First-principles data

rev-vdW-DF2 predicts that CH3C(CH2)OH(ads) → CH3C(CH)OH(ads) + H(ads) on the Mo(110) surface (remark: this method missed its lab check) has an activation barrier from the adsorbed reactant of 0.42 eV and an energy of the transition state relative to the gas-phase reactant of -1.47 eV.
rev-vdW-DF2 gives Hf(NEtMe)4 adsorbed on bare TiN(100) (coverage 0.56 per nm², intact) a shortest bond from adsorbate Hf to surface N of 2.31 Å.
HSE06 on r2SCAN geometries gives a Zn atom (neighbours O at 1.88, 2.02, 2.09 and 2.09 Å; H at 1.77 Å; nearest metal Ga at 2.88 Å; 1.77 Å from the defect) at interstitial H (charge 0; as H on metal; nearest metals Zn at 1.8 Å, Ga at 2.4 Å, Ga at 2.6 Å, Ga at 3.1 Å and Ga at 3.3 Å) in amorphous In-Ga-Zn oxide (In:Ga:Zn = 1:3:2) (remark: a learned potential made the glass; this form is never the stable one in HSE06) a net s spin on the atom (in its PAW sphere) of -0.008 electrons, a net p spin on the atom (in its PAW sphere) of 0.016 electrons and a net d spin on the atom (in its PAW sphere) of 0.061 electrons.
RPBE//rev-vdW-DF2 gives c-[C(C(CH2)(CH3))CHCHC(CH2)CHCH]* + O* → c-[C(C(CH)(CH3))CHCHC(CH2)CHCH]* + OH* on Ru(0001) an activation barrier from the separately adsorbed reactants of 1.50 eV.
HSE06 on r2SCAN+rVV10 geometries predicts that polar o-Hf0.5Zr0.5O2 with 12.5% of the cations replaced by Ce (zero stress, one Hf14Zr14Ce4O64 SQS supercell, coherent switching path through the t-phase) (remark: not checked against measurements) has a switching barrier of 39.5 meV per formula unit.
CCSD(T)//PBE0-D3(BJ) gives the gas-phase reaction In(nBu)Cl2 → InHCl2 + C4H8 (C4H8: 1-butene) (remark: not checked against measurements) an activation enthalpy at 298 K (one step) of 190.6 kJ/mol.
HISS gives a W-on-Hf substitution (WHf) in HfZrO4 (space group #7) (N↑ − N↓ equivalent to 3 μB at q = -1 and 2 μB at q = -2) (remark: one charge is never the lowest (negative U); the host also self-traps holes; such values missed their lab check) an emission width at 0 K (hole capture at charge -2) of 0.52 eV.
HSE06-D3(BJ)//r2SCAN+rVV10 gives the etch step (*O)3Si(OH) + HF(g) + H2O(g) → (*O)2SiF(OH) + *OH + H2O(g) (HF breaking the Si-O back bond, with H2O as the proton's relay) on α-cristobalite SiO2(101) with 4.9 single silanols per nm² (1.63 nm² cell) (remark: not checked against measurements; a better way to the gas may need less) a desorption energy of the gaseous product of 0.48 eV.